{"compound": "CuHfPd", "space_group": "P4/mmm", "system": "(110) facet, 9.5 Å thick film", "method": "r2SCAN+SOC", "electronic density of states near the Fermi level (within about 0.2 eV) [states/eV per atom]": 0.499}
{"compound": "Ni4P2Sr", "space_group": "Cmmm", "method": "hybrid DFT (HSE06)", "electronic density of states near the Fermi level (within about 0.2 eV) [states/eV per atom]": 0.489}
{"compound": "Al4CuNi", "space_group": "P-3m1", "system": "(10-10) facet, 9.8 Å thick film", "method": "rev-vdW-DF2", "electronic density of states near the Fermi level (within about 0.2 eV) [states/eV per atom]": 0.412}
{"compound": "NiSiTa", "space_group": "P-62m", "system": "(10-10) facet, 10.6 Å thick film", "method": "DFT-PBEsol", "electronic density of states near the Fermi level (within about 0.2 eV) [states/eV per atom]": 0.804}